Simulation summary

r2SCAN+U gives triclinic BaV(PO4)2 (P-1) an electron effective mass of 4.30 electron masses.
r2SCAN+rVV10 predicts that hexagonal Na3Ba3AsP2 (P-62m) has an electron effective mass of 0.41 electron masses.
DFT-r2SCAN predicts that monoclinic YCu2O4 (C2/c) has an electron effective mass of 1.10 electron masses.
DFT-r2SCAN gives YCuS2 (P21/c) an electron effective mass of 0.50 electron masses.
r2SCAN+rVV10 gives trigonal tin(II) fluoride (P-3m1) an electron effective mass of 0.78 electron masses.
r2SCAN+rVV10 predicts that Rb2DyBiSe4 (P2/m) has an electron effective mass of 0.37 electron masses.
DFT-r2SCAN gives kröhnkite (Na2Cu(SO4)2·2H2O) an electron effective mass of 38.00 electron masses.
r2SCAN+rVV10 predicts that monoclinic MgSb2Te4 (C2/m) has an electron effective mass of 0.17 electron masses.